Simulation summary

tetragonal GaCuPd2 (P4/mmm, #123), +1.6% biaxial strain parallel to (001) | r2SCAN | lattice strain perpendicular to the (001) planes: -2.236 %
tetragonal CrRaS2 (P4/nmm, #129), +4.5% biaxial strain parallel to (001) | PBEsol | lattice strain perpendicular to the (001) planes: -1.507 %
Y2Ni3MnGe4 (P-4m2), -0.8% biaxial strain in the (001) plane | r2SCAN | lattice strain perpendicular to the (001) planes: 0.772 %
tetragonal CaC2 (I4/mmm, #139), +3% biaxial strain parallel to (001) | PBEsol | lattice strain perpendicular to the (001) planes: -0.410 %
YBiO4 (I41/amd), -2.4% biaxial strain in the (001) plane | r2SCAN | lattice strain perpendicular to the (001) planes: 1.628 %
Sr2Pt3AuGa4 (P-4m2), +2% biaxial strain in the (001) plane | r2SCAN | lattice strain perpendicular to the (001) planes: -2.912 %
Pd5SnTe2 (I4/mmm), +1% biaxial strain in the (001) plane | r2SCAN+D3(BJ) | lattice strain perpendicular to the (001) planes: -1.030 %
In3GaAs3P (P4/mmm), -2.4% biaxial strain in the (001) plane | r2SCAN | lattice strain perpendicular to the (001) planes: 1.517 %